{"formula": "wurtzite SiGe", "sg": "P63mc", "xc": "GFN1-xTB (tight binding)", "bulk elastic modulus [GPa]": 76}
{"formula": "Ge3Si", "sg": "P3m1", "xc": "GGA-PBE", "atomic volume [Å³/atom]": 23.0}